Computed values

Calculations on a neutral nitrogen vacancy (VN) (next to 1 Al and 3 Sc) in ScAl2N3 (scandium aluminum nitride) (P3m1, #156) (24-atom cell) with DFT (PBEsol) yield an average outward movement of the atoms coordinating the defect site of -0.024 Å and a maximum host-atom displacement of 0.033 Å.

With PBE+D3(BJ), we obtain for a neutral tantalum vacancy (VTa) in TaNbTe4 (tantalum niobium telluride) (P-6m2, #187) (24-atom cell) an average outward movement of the atoms coordinating the defect site of 0.006 Å and a maximum host-atom displacement of 0.131 Å.

With r2SCAN meta-GGA, we obtain for a neutral C vacancy in lonsdaleite (C) (P63/mmc) (72-atom cell) an average outward movement of the atoms coordinating the defect site of 0.116 Å and a maximum host-atom displacement of 0.119 Å.

Calculations on a neutral arsenic vacancy (VAs) (next to 4 In) in Al2In2PAs3 (R3m, #160) (32-atom cell) with DFT (PBEsol) yield an average outward movement of the atoms coordinating the defect site of -0.270 Å and a maximum host-atom displacement of 0.590 Å.

With r2SCAN meta-GGA, we obtain for a neutral zirconium vacancy (VZr) (next to 2 C and 4 N) in Zr4CN3 (C2/m, #12) (32-atom cell) an average outward movement of the atoms coordinating the defect site of 0.105 Å and a maximum host-atom displacement of 0.140 Å.

With DFT (PBEsol), we obtain for a neutral silicon antisite on the selenium site (SiSe) in hafnium silicon selenide (P4/nmm, #129) (under -1% of biaxial strain in the (001) plane, 24-atom cell) an average outward movement of the atoms coordinating the defect site of -0.031 Å and a maximum host-atom displacement of 0.040 Å.

With PBE+D3(BJ), we obtain for a neutral gallium vacancy (VGa) in InGaSe2 (indium gallium selenide) (R3m, #160) (28-atom cell) an average outward movement of the atoms coordinating the defect site of -0.562 Å and a maximum host-atom displacement of 1.217 Å.

With DFT (PBE), we obtain for a neutral cadmium vacancy (VCd) in CdMgS2 (cadmium magnesium sulfide) (P3m1, #156) (36-atom cell) an average outward movement of the atoms coordinating the defect site of -0.028 Å and a maximum host-atom displacement of 0.102 Å.

Calculations on a neutral C vacancy in Sn3SiC4 (P-43m) (32-atom cell) with DFT (PBEsol) yield an average outward movement of the atoms coordinating the defect site of -0.050 Å and a maximum host-atom displacement of 0.135 Å.

With r2SCAN meta-GGA, we obtain for a neutral oxygen vacancy (VO) in Ba2ZrTiO6 (barium zirconium titanium oxide) (Fm-3m, #225) (30-atom cell) an average outward movement of the atoms coordinating the defect site of 0.083 Å and a maximum host-atom displacement of 0.102 Å.

With r2SCAN meta-GGA, we obtain for a neutral tin antisite on the cadmium site (SnCd) in SnCdSi2O6 (C2/c, #15) (40-atom cell) an average outward movement of the atoms coordinating the defect site of 0.170 Å and a maximum host-atom displacement of 0.464 Å.

With DFT (PBEsol), we obtain for a neutral scandium vacancy (VSc) in ScY2AlN4 (scandium yttrium aluminum nitride) (P-42m, #111) (32-atom cell) an average outward movement of the atoms coordinating the defect site of 0.359 Å and a maximum host-atom displacement of 0.387 Å.